crystal, space group, system, method, density of states N(E) averaged over approximately E_F ± 0.4 eV [states/eV per atom]
tetragonal Mo14TaW, P4/mmm, "neutral Ta-on-Mo antisite defect (Ta_Mo) (site 5 of 5), 32-atom host supercell", PBEsol, 0.559